First-principles data

According to GGA-PBE, an Y-on-Sr substitution (12-fold site) in n = 2 Ruddlesden–Popper Sr3Ti2O7 (substitution level 1/6) has a substitutional energy of -0.07 eV.